Calculated properties

At the HSE06 level, the barium aluminum phosphide Ba₃AlP₃ (P2₁/c) shows a computed least direct gap of 2.02 eV and a computed band gap with spin-orbit coupling of 1.94 eV.

At the r²SCAN level, Rh₂FeGa intermetallic (P4/mmm) shows a unscreened plasma energy of free electrons of 2.66 eV, a least unscreened plasma energy over polarisations of 2.30 eV, a lowest plasmon of 19.33 eV, a sunlight absorbed by an opaque piece of 44 %, a daylight through a 10 nm film of 16 % and a width of hyperbolic range of 0.00 eV.